Formula, Space group, Method, Average volume per atom [Å³/atom]
KNa4, I4/mmm, PBE, 46.1
Mg3PdP2, "I-42d, tetragonal", r2SCAN, 18.1